Computed values

- CuAl2 (I4/mcm), scandium substituting for copper (Sc_{Cu}): r²SCAN local magnetic moment on Sc 0 μB, trace of the relaxation volume tensor 18.7 Å^3, d_min(Sc-Cu) 2.55 angstrom, d_min(Sc-Al) 2.63 angstrom